1. surface-hydroxylated bixbyite-structured In₂O₃(111) bearing 3.4 bridge-bonded OH per nm², surface O atom (bonded to 3 In, and to Ga of the adsorbate; 0.4 Å below the adsorbate-free surface's top heavy atom) beside the adsorbed product of the step O-H* + GaEt3 → O-GaEt2* + C2H6, adsorbed at a surface density of 0.56 × 10¹⁴ per cm²: r2SCAN on r2SCAN+rVV10 geometries (remark: the product may have lower forms) initial-state Bader charge of O (no core hole) -1.29 e, final-state partial charge on O from Bader analysis, including the charge of the core hole -0.82 e
2. SiO₂ (amorphous, 4.1 surface OH per nm²), surface O atom (bonded to Si, and to Sn of the adsorbate; 0.3 Å below the adsorbate-free surface's top heavy atom; one of 2 alike) beside the adsorbed product of the step O-H* + O-SnBr3* → (O)2SnBr2* + HBr (earlier: SnBr4 binds at O-H and loses Br as HBr), adsorbed at a surface density of 0.69 × 10¹⁴ per cm²: r2SCAN on r2SCAN+rVV10 geometries (remark: one small patch, and a learned potential made the glass; the surface is metastable, as it has a lower form; the product may have lower forms) initial-state Bader charge of O (no core hole) -1.42 e, final-state partial charge on O from Bader analysis, including the charge of the core hole -0.82 e, range of initial-state O 1s core-level shifts among like atoms (max − min) 0.17 eV
3. hydroxylated monoclinic HfO2(-111), with 2.3 terminal OH and 2.3 bridging OH per nm², surface O atom (bonded to H and Hf, and to Al of the adsorbate; 0.3 Å above the adsorbate-free surface's top heavy atom) beside intact adsorbed AlMeCl2, coverage 0.76 per nm²: r2SCAN on r2SCAN+rVV10 geometries (remark: a bond of the surface opens) initial-state Bader charge of O (no core hole) -1.40 e, final-state partial charge on O from Bader analysis, including the charge of the core hole -0.88 e
4. pristine MgO(100), surface O atom (bonded to 5 Mg, and to Ti of the adsorbate; 0.2 Å above the adsorbate-free surface's top heavy atom) beside intact adsorbed Ti(OiPr)4, adsorbed at a surface density of 0.57 × 10¹⁴ per cm²: r2SCAN on r2SCAN+rVV10 geometries initial-state Bader charge of O (no core hole) -1.41 e, final-state partial charge on O from Bader analysis, including the charge of the core hole -0.86 e
5. hydroxylated (0001) surface of α-Al₂O₃ with a bridging OH density of 15.3 nm⁻², surface O atom (bonded to 2 Al, and to W of the adsorbate; accepting an H bond from O; level with the adsorbate-free surface's top heavy atom; one of 2 alike) beside the adsorbed product of the step O-H* + O-WF5* → (O)2WF4* + HF (earlier: WF6 binds at O-H and loses F as HF), adsorbed at a surface density of 0.73 × 10¹⁴ per cm²: r2SCAN on r2SCAN+rVV10 geometries (remark: the product may have lower forms) initial-state Bader charge of O (no core hole) -1.32 e, final-state partial charge on O from Bader analysis, including the charge of the core hole -0.82 e, range of initial-state O 1s core-level shifts among like atoms (max − min) 0.10 eV
6. monoclinic ZrO2 (P21/c), Al on Zr's site next to C on O's site, charge +3, on the O site with 3 Zr at 2.05 to 2.16 Å, atom: O with 1 C at 1.27 Å and 2 Zr at 2.18 to 2.37 Å, 1.3 Å from the defect: r2SCAN ground-state partial charge on oxygen from Bader analysis -1.28 e, Δq_Bader(O) relative to the pristine bulk 0.02 e
7. MIM structure with a monoclinic HfO₂(010) dielectric and TiN(001) electrodes, O atom (bonded to 1 Al at 1.77 Å, 1 Hf at 1.99 Å and 1 Ti at 2.04 Å; bonded to the added Al; 2.0 Å into the monoclinic HfO2(010) from the electrode's outer plane) at Al on Hf's site (3.3 Å into the monoclinic HfO2(010) from the electrode's outer plane) in a stack: r2SCAN (remark: one small model of the interface; the stack has a lower, rebuilt form) ground-state atoms-in-molecules (AIM) charge on O -1.44 e, number of extra electrons on the core-ionised atom in bands within approximately 1 eV of the Fermi level 0.00
8. A-type La₂O₃, Va_{O}–Zr_{La} complex, net charge +3, at the O lattice position having 4 La atoms 2.37 to 2.45 Å away: r2SCAN 3-atom average of the O net atomic charge (Bader) at 1.9 Å from the defect center -1.38 e, 3-atom average of the O net atomic charge (Bader) at 3.1 Å from the defect center -1.41 e, net Bader charge of one lanthanum atom located 3.1 Å from the centre of the defect 2.08 e, 2-atom average of the La net atomic charge (Bader) at 3.2 Å from the defect center 2.08 e, 3-atom average of the O net atomic charge (Bader) at 3.9 Å from the defect center -1.43 e, 2-atom average of the La net atomic charge (Bader) at 4.0 Å from the defect center 2.10 e
9. monoclinic Ga₂O₃, Zn_{Ga}–Si_{Ga} complex, net charge 0, at the Ga lattice position having 4 O atoms 1.84 to 1.87 Å away: r2SCAN net Bader charge of one oxygen atom located 1.0 Å from the centre of the defect -1.49 e, 2-atom average of the O net atomic charge (Bader) at 2.2 Å from the defect center -1.50 e, net Bader charge of one oxygen atom located 2.4 Å from the centre of the defect -1.29 e, net Bader charge of one oxygen atom located 2.5 Å from the centre of the defect -1.29 e, 2-atom average of the Ga net atomic charge (Bader) at 2.9 Å from the defect center 2.00 e, partial charge q from Bader analysis of one O atom 3.0 Å away from the defect center, the lower in signed value of 2 types there -1.48 e
10. surface-hydroxylated bixbyite-structured Y₂O₃(111) bearing 3.1 bridge-bonded OH per nm², surface O atom (bonded to H and 3 Y; 0.6 Å below the adsorbate-free surface's top heavy atom) beside reacted acetic acid (split into C2H3O2 (on Y) and H (on O)), adsorbed at a surface density of 0.52 × 10¹⁴ per cm²: r2SCAN on r2SCAN+rVV10 geometries (remark: other products may be lower) initial-state Bader charge of O (no core hole) -1.41 e, final-state partial charge on O from Bader analysis, including the charge of the core hole -0.85 e
11. Si₀.₅Ge₀.₅(100)(2×1) surface with one chlorine atom bonded to each end of every dimer, O atom (bonded to 2 Si of the surface; O-surface Si 1.62 to 1.64 Å) of reacted O3 (split into 2 × O (on Si) and O (on Ge and Si)), adsorbed at a surface density of 0.82 × 10¹⁴ per cm²: r2SCAN on r2SCAN+rVV10 geometries (remark: one random arrangement of the alloy; other products may be lower) initial-state Bader charge of O (no core hole) -1.65 e, final-state partial charge on O from Bader analysis, including the charge of the core hole -0.97 e, adsorbate Bader electron gain in the core-hole state (overstates charge transfer) 0.33
12. ZrHfO₄ (No. 7), Mg_{Hf}–La_{Hf} complex, ferroelectric orthorhombic phase with alternating (001) planes of Hf and Zr, q = -1: r2SCAN net Bader charge of one oxygen atom located 2.9 Å from the centre of the defect -0.78 e, net Bader charge of one zirconium atom located 3.1 Å from the centre of the defect 2.64 e, net Bader charge of one oxygen atom located 3.2 Å from the centre of the defect -1.34 e, net Bader charge of one oxygen atom located 3.3 Å from the centre of the defect -1.36 e, net Bader charge of one zirconium atom located 3.4 Å from the centre of the defect 2.64 e, net Bader charge of one oxygen atom located 3.7 Å from the centre of the defect -1.34 e
13. Cl/Ge(100)-(2×1) (1 ML, one Cl per dimer atom), O atom (in O4Ru; bonded to Ru, and to Ge of the surface; one of 2 alike) of reacted RuO4 (inserted into a surface bond), adsorbed at a surface density of 0.78 × 10¹⁴ per cm²: r2SCAN on r2SCAN+rVV10 geometries (remark: other products may be lower; less sure, as electrons probably drifted into a level that the hole pulls down) final-state partial charge on O from Bader analysis, including the charge of the core hole -0.69 e, adsorbate Bader electron gain in the core-hole state (overstates charge transfer) 0.53
14. pristine In₀.₅Ga₀.₅As(110), O atom (bonded to H and O) of intact adsorbed H2O2, adsorbed at a surface density of 0.69 × 10¹⁴ per cm²: r2SCAN on r2SCAN+rVV10 geometries (remark: the alloy is an ordered stand-in; at best metastable, as a reacted form is lower) initial-state Bader charge of O (no core hole) -0.57 e
15. CH₃-terminated Si(111) (one CH₃ per surface Si atom), O atom (in N2O; bonded to N, and to Si of the surface) of reacted N2O (turned into CH3N2O (with CH3 from the slab, on Si)), adsorbed at a surface density of 0.87 × 10¹⁴ per cm²: r2SCAN on r2SCAN+rVV10 geometries (remark: other products may be lower) initial-state Bader charge of O (no core hole) -1.00 e, final-state partial charge on O from Bader analysis, including the charge of the core hole -0.62 e, adsorbate Bader electron gain in the core-hole state (overstates charge transfer) 0.38
16. zircon-type HfSiO₄, F_{O}–B_{Si} complex, in the q = 0 charge state: r2SCAN net Bader charge of one oxygen atom located 3.4 Å from the centre of the defect -1.48 e, net Bader charge of one hafnium atom located 3.4 Å from the centre of the defect 2.73 e, net Bader charge of one hafnium atom located 3.8 Å from the centre of the defect 2.74 e, 3-atom average of the O net atomic charge (Bader) at 3.8 Å from the defect center -1.48 e, net Bader charge of one oxygen atom located 4.0 Å from the centre of the defect -1.48 e, net Bader charge of one oxygen atom located 5.0 Å from the centre of the defect -1.48 e
17. β-Si₃N₄(0001) termination carrying 6.0 OH + 6.0 NH per nm², surface O atom (bonded to Si, and to Si of the adsorbate; accepting an H bond from N; level with the adsorbate-free surface's top heavy atom) beside intact adsorbed Si2Cl6, adsorbed at a surface density of 0.67 × 10¹⁴ per cm²: r2SCAN on r2SCAN+rVV10 geometries (remark: the surface is metastable, as it has a lower form; partly dissociated, with a bond stretched by over 18%; a bond of the surface opens) initial-state Bader charge of O (no core hole) -1.64 e, final-state partial charge on O from Bader analysis, including the charge of the core hole -0.95 e
18. NbB₂ (No. 191), interstitial O diffusion, rate-limiting transition state for 3D diffusion, O with 2 B and 3 Nb neighbors: r2SCAN (remark: the real crystal is probably full of vacancies, unlike this ideal one) net Bader charge of oxygen -1.30 e, V_Bader(O) 7.6 Å^3
19. rhombohedral AlLaO₃, Sr_{La}–Hf_{Al} complex, in the q = 0 charge state: r2SCAN 2-atom average QTAIM charge for the lower-valued of 2 kinds of O site 3.3 Å from the defect centre -1.56 e, net Bader charge of one oxygen atom located 3.3 Å from the center of the defect, for the higher-valued of 2 kinds of site there -1.46 e, net Bader charge of one oxygen atom located 3.4 Å from the centre of the defect -1.46 e, net Bader charge of one oxygen atom located 4.0 Å from the centre of the defect -1.57 e, net Bader charge of one oxygen atom located 4.1 Å from the centre of the defect -1.57 e, net Bader charge of one oxygen atom located 4.2 Å from the centre of the defect -1.56 e
20. TiO₂(001) (anatase, hydroxylated, terminal OH at 4.7 nm⁻²), surface O atom (bonded to Ti, and to Zr of the adsorbate; accepting an H bond from O; 0.1 Å above the adsorbate-free surface's top heavy atom) beside reacted ZrCp(NMe2)3 (turned into C11H24N3Zr (with H from the slab, on O)), adsorbed at a surface density of 0.78 × 10¹⁴ per cm²: r2SCAN on r2SCAN+rVV10 geometries (remark: the real surface's full reconstruction is left out; other products may be lower) initial-state Bader charge of O (no core hole) -1.14 e, final-state partial charge on O from Bader analysis, including the charge of the core hole -0.73 e
21. AlN(0001), with OH on three in four of the top Al atoms and H2O on the rest, O atom (bonded to Mo; accepting 2 H bonds from O; one of 2 alike) of intact adsorbed MoO2Cl2, coverage 1.00 per nm²: r2SCAN on r2SCAN+rVV10 geometries (remark: the slab has an unscreened polarization field; the surface is metastable, as it has a lower form) initial-state Bader charge of O (no core hole) -0.88 e
22. bare Ti(0001), O atom (in OH; bonded to H, and to 3 Ti of the surface) of the adsorbed product of the step H2O → OH* + H* (H2O dissociates at a bond to H), coverage 0.84 per nm²: r2SCAN on r2SCAN+rVV10 geometries (remark: the product may have lower forms) initial-state Bader charge of O (no core hole) -1.42 e, final-state partial charge on O from Bader analysis, including the charge of the core hole -0.99 e, adsorbate Bader electron gain in the core-hole state (overstates charge transfer) 0.41
23. amorphous Al₂O₃ capacitor with Mo(110) electrodes and 6.2 excess O atoms per nm², O atom (bonded to 2 Al at 1.70 to 1.72 Å with an angle of 142°; 3.1 Å from the defect's centre; 2.7 Å into the amorphous Al2O3 from the electrode's outer plane) at Si on Mo's site (0.3 Å into the electrode from the electrode's outer plane) in a stack: r2SCAN (remark: one small model of the interface; the stack has a lower, rebuilt form) ground-state atoms-in-molecules (AIM) charge on O -1.68 e, number of extra electrons on the core-ionised atom in bands within approximately 1 eV of the Fermi level -0.01
24. clean Mo(110), O atom (bonded to C, and to 2 Mo of the surface) of intact adsorbed COS, adsorbed at a surface density of 0.89 × 10¹⁴ per cm²: r2SCAN on r2SCAN+rVV10 geometries (remark: partly dissociated, with a bond stretched by over 18%; at best metastable, as a reacted form is lower) initial-state Bader charge of O (no core hole) -1.15 e, final-state partial charge on O from Bader analysis, including the charge of the core hole -0.76 e, adsorbate Bader electron gain in the core-hole state (overstates charge transfer) 0.77